Calculated properties

With HSE03, we obtain for the (100) surface of CaAuCuGe2 (I-4m2) (6.3 Å film) (remark: doubtful: it includes the strain energy of another functional's geometry) a surface energy per unit area of 0.95 J m-2.
With DFT-PBEsol, we obtain for substitutional Pb on the In site ($\mathrm{Pb_{In}}$) in trigonal As$_3$Ga$_5$InP$_3$ (#156) (substitution level 1/4) a lattice parameter along the a axis of 3.970 Å, a unit-cell edge length c of 19.71 Å, an average bond length at the dopant site (4 nearest neighbors) of 2.660 Å and a relative variation of the volume per atom of 1.017 %.